HSE06 hybrid DFT predicts that Fe on Ga's site next to interstitial H in wurtzite GaN (space group P63mc) (charge 0, spin 2, about Cs symmetry, nucleus: Ga with 4 N at 1.92 to 1.96 Å, 3.25 Å from the atom with the most spin, mean of 2 alike) (remark: the isotropic part lacks core polarization) has a ⁶⁹Ga A-tensor eigenvalue of least magnitude of 14.4 MHz, a middle principal value of A(⁶⁹Ga) by magnitude of 15.0 MHz and a principal value of A(⁶⁹Ga) with the greatest magnitude of 18.2 MHz.